First-principles data

optB88-vdW//rev-vdW-DF2 gives the reaction 5 CoSi(s) + Co(tmeda)Cl2(g) → 3 Co2Si(s) + 1/2 Si3N4(s) + 2 C(s) + 1/2 SiCl4(g) + 4 CH4(g) (tmeda: tetramethylethylenediamine) (remark: this method missed its lab check, putting depositions too far uphill) an electronic contribution to the reaction energy of -5.68 eV, a Gibbs reaction energy at 200 °C, all gases at 1 bar each of -8.23 eV, a Gibbs reaction energy at 300 °C, all gases at 1 bar each of -8.67 eV and a Gibbs reaction energy at 400 °C, all gases at 1 bar each of -9.10 eV.

r2SCAN+rVV10//rev-vdW-DF2 gives the reaction TaCp(CO)4(g) + 3 Al(CH3)3(g) + 28/11 H2(g) → Al3Ta(s) + CpH(g) + 27/22 C2H4(g) + 4 CO(g) + 72/11 CH4(g) (remark: this method missed its lab check, putting depositions too far uphill) an electronic contribution to the reaction energy of -0.57 eV, a Gibbs reaction energy at 200 °C, all gases at 1 bar each of -3.56 eV, a Gibbs reaction energy at 300 °C, all gases at 1 bar each of -4.22 eV and a Gibbs reaction energy at 400 °C, all gases at 1 bar each of -4.85 eV.